DFT results

Task: estimate the HSE06 result for V3Ge (P4/mmm).
Answer: calculated energy gap 0.00 eV
In the lab, V3Ge (phase not stated) shows a band gap of 0 eV (a metal, no gap).

Q: What does vdW-DF3-opt2 give for Ga2Al2NP3 (C2)?
A: The calculated energy gap is 0.96 eV.

Q: What does HSE06 give for calcium gold silicide (Ca2Au3Si) (Pmm2)?
A: The calculated energy gap is 0.00 eV.

Task: estimate the r2SCAN+D3(BJ) result for Ba2LaNbO6 (C2/m) (+2% uniaxial strain along [010], other dimensions held).
Answer: calculated energy gap 3.57 eV

Q: What does HSEsol+SOC give for titanium molybdenum boride (TiMo3B4) (Pmm2)?
A: The calculated energy gap is 0.00 eV.

Task: estimate the DD-RSH-CAM result for GeAsSe (C2/m).
Answer: calculated energy gap 1.08 eV

Q: What does PBEsol give for YAlO2S (P4mm)?
A: The calculated energy gap is 3.40 eV.

Q: What does HSE06 give for RuPSe (P21/c) (+0.75% biaxial strain parallel to (001))?
A: The calculated energy gap is 1.01 eV.

Q: What does HSE06 give for vanadium carbide (V4C) (I41/amd)?
A: The calculated energy gap is 0.00 eV.

Task: estimate the MS-PBEl result for the Ni-Pd-Zn compound Ni3PdZn8 (Pm-3m).
Answer: calculated energy gap 0.00 eV

Task: estimate the PBEsol result for CoSc3N (Pm-3m).
Answer: calculated energy gap 0.00 eV

Q: What does HSE06 give for titanium telluride (Ti2Te) (I4/mmm)?
A: The calculated energy gap is 0.00 eV.

Q: What does HSE12s give for cubic double perovskite Sr2MnTeO6 (remark: not the ground state)?
A: The calculated energy gap is 3.07 eV.

Q: What does HSE06 give for ordered Mg0.5Cd0.5O (Pmmn)?
A: The calculated energy gap is 2.50 eV.

Q: What does HSE06 give for ZnY2ScN (P4/mmm)?
A: The calculated energy gap is 0.00 eV.

Q: What does PBE0 give for MgVI4 (R-3m) (+3.6% uniaxial strain along [11-20], other dimensions held) (remark: doubtful: the k-points may have missed a band edge, or a crossing of bands)?
A: The calculated energy gap is 4.40 eV.